Simulation summary

According to PET-MAD-S 1.6 (machine-learned potential), baddeleyite-type TiO2 [P21/c] (+3% biaxial strain in the (001) plane) (remark: doubtful; without LO-TO splitting) has an ω$_{max}$(Γ) of 787 cm-1. Experiment gives unstrained TiO2 (rutile, P42/mnm) a highest zone-centre phonon of 826 cm⁻¹ (Raman-active B2g mode).